Computed values

Task: estimate the r2SCAN result for an O9Sb2SrTa2(101) slab [I4/mmm] (remark: perhaps lowered by a distortion).
Answer: E_surf 0.62 J/m²

Q: What does r2SCAN give for PrTi2Ir2 [I4/mmm]?
A: The ρ is 10.42 g cm⁻³, the signed distance to the hull of all other phases (positive above) is -73 meV/atom and the DOS at the Fermi level is 0.97 per eV per atom.

Q: What does r2SCAN+rVV10 give for a Li2S4SiZn(213) slab [I-4]?
A: The E_surf is 0.74 J/m².

Task: estimate the HSE06 result for Dy6IrO12 [R-3] (remark: 4f levels left out).
Answer: calculated energy gap 2.02 eV

Task: estimate the r2SCAN result for CuNi6Ti [P4/mmm].
Answer: largest local moment 0.40 Bohr magnetons, saturation magnetization 0.25 T, absolute value of the spin polarization at EF 61 % and energy by which FM order is favored over the best competing order 22 meV per magnetic atom

Task: estimate the r2SCAN+rVV10 result for AsNd4Te3 [C2/m].
Answer: hyperbolic bandwidth 0.13 eV, metric chroma (C*) 9, L* 51, a* (+ red, − green) 2, b* value -9 and minimum ħω_p over polarizations 3.01 eV

Q: What does fully quasi-harmonic phonons in HSE06 (with r2SCAN's k-mesh correction) give for ZrSnO4 [Cmmm]?
A: The average linear thermal expansion coefficient at 300 K (HSE06, full QHA) is 3.3 ×10⁻⁶ K⁻¹.

Q: What does r2SCAN give for the (100) surface of Mg2ZnSe2S [Cmc21]?
A: The E_surf is 0.49 J/m².

Task: estimate the r2SCAN result for the (331) surface of YAl2 [Fd-3m].
Answer: work function φ 3.43 eV

Q: What does r2SCAN give for rock-salt OY?
A: The G is 90 GPa and the modulus of elasticity in tension is 226 GPa.

Task: estimate the Boltzmann equation in r2SCAN+U result for CuFO4PSr [P212121] (remark: without scattering by spins).
Answer: maximum-to-minimum directional phonon thermal conductivity ratio at 300 K from r²SCAN+U 1.44, lattice thermal conductivity κl along the lowest-conductivity direction, calculated with r²SCAN+U at 300 K 0.97 W/(m K) and r2SCAN+U BTE lattice thermal conductivity κ_lat at 300 K, averaged over x, y and z 1.18 W/(m K)

Q: What does Boltzmann equation in the hybrid HSE06 give for B3GeO7Rb [Pna21]?
A: The coherence (tunnelling) conductivity normalised to total κL at 300 K (HSE06 + BTE) is 24.79 %, the ratio of maximum to minimum directional lattice thermal conductivity at 300 K from the Boltzmann transport equation with HSE06 is 1.46, the min. principal κL (300 K, BTE, HSE06) is 1.03 W/(m K), the average phonon broadening relative to mode frequency at 300 K from the BTE with the HSE06 hybrid functional is 3.09 % and the directionally averaged HSE06 κL at 300 K is 1.3 W/(m K).

Q: What does HSE06 give for O5Sc2Sr2 [Ima2]?
A: The E_form is -3.30 eV per atom.

Task: estimate the Slack's formula on r2SCAN+U's elastic constants result for Au2Gd4O9 [Pbcn].
Answer: lattice thermal conductivity at 300 K from the Slack model 1.58 W/(m K)

Task: estimate the linear response in r2SCAN result for δ′-NTi2 [I41/amd].
Answer: λep 0.34

Task: estimate the HSE06 result for CdMg2Se3 [Cmc21] (temperature: 300).
Answer: lattice contribution to the thermal conductivity at 300 K, maximum over all directions (Boltzmann transport, HSE06) 7.18 W/(m K), HSE06-BTE average κ_lat at 300 K with no isotope scattering 6.50 W/(m K), Γ_4ph/Γ_total of heat-carrying modes (300 K, BTE, HSE06) 14.0 %, thermal-conductivity-weighted median phonon mean free path at 300 K from HSE06 BTE calculations 140.0 nm, HSE06 lattice thermal conductivity in the a direction at 300 K from the phonon BTE 5.73 W/(m K) and κph,b (300 K, HSE06 BTE) 5.96 W/(m K)